D03-ordered Fe3Co by r2SCAN => largest atomic moment 2.87 μB, magnetisation 2.48 T, size of the spin polarisation at Fermi level 21 %, lead of parallel spins over the best other order 290 meV per magnetic atom; vs lab value: Fe3Co (phase not stated): saturation magnetisation = 2.504 T (298 K)
Sc3Ir2Au2 in I4/mmm by r2SCAN (remark: the magnetic order is undecided) => largest atomic moment 0.20 μB, magnetisation 0.03 T, size of the spin polarisation at Fermi level 7 %, lead of parallel spins over the best other order -2 meV per magnetic atom
HfV4O6 in Pnma by r2SCAN+U => largest atomic moment 2.12 μB, magnetisation 0.00 T, lead of parallel spins over the best other order -345 meV per magnetic atom
Mg2CoIr5B2 in P4/mbm by r2SCAN => largest atomic moment 2.30 μB, magnetisation 0.00 T, size of the spin polarisation at Fermi level 0.00 %, lead of parallel spins over the best other order -22 meV per magnetic atom
VO2 in Cmcm by r2SCAN+U => largest atomic moment 1.47 μB, magnetisation 0.00 T, lead of parallel spins over the best other order -9 meV per magnetic atom
Ni5Cu10BN in P3m1 by r2SCAN (remark: the magnetic order is undecided) => largest atomic moment 0.88 μB, magnetisation 0.15 T, size of the spin polarisation at Fermi level 22 %, lead of parallel spins over the best other order -2 meV per magnetic atom
ZrBr2 in P-1 by r2SCAN+rVV10 => largest atomic moment 0.22 μB, magnetisation 0.00 T, lead of parallel spins over the best other order -47 meV per magnetic atom
V9Mn8Fe2 in R-3m by r2SCAN => largest atomic moment 2.72 μB, magnetisation 0.23 T, size of the spin polarisation at Fermi level 3 %
BiFeO4 in I4_1md by r2SCAN+U => largest atomic moment 3.99 μB, magnetisation 0.00 T, lead of parallel spins over the best other order -104 meV per magnetic atom
Mn2Rh2Sb in P4/nmm by r2SCAN => largest atomic moment 4.17 μB, magnetisation 1.27 T, size of the spin polarisation at Fermi level 46 %, lead of parallel spins over the best other order 5 meV per magnetic atom
RbBa7Sc4Nb4O24 in P-4m2 by r2SCAN (remark: the magnetic order is undecided) => largest atomic moment 0.06 μB, magnetisation 0.02 T, size of the spin polarisation at Fermi level 56 %
La3Ga5NbO14 in C2 by r2SCAN (remark: the magnetic order is undecided) => largest atomic moment 0.43 μB, magnetisation 0.04 T, lead of parallel spins over the best other order 0.0 meV per magnetic atom